DFT results

r2SCAN on HSE06 geometries predicts that the complex formed by a Nb atom occupying a Hf lattice site and an In atom occupying a Hf lattice site in monoclinic hafnium oxide (space group P2$_1$/c) (charge +1, spin 1/2, about C1 symmetry, nucleus: Nb with 7 O at 1.88 to 2.26 Å, part of the defect, 3.75 Å from the atom with the most spin) (remark: not checked against measurements) has a ⁹³Nb quadrupole coupling constant e²Qq/h of -52.0 MHz.